[PBEsol] LuBiO3 (space group Pnma): bulk modulus = 138 GPa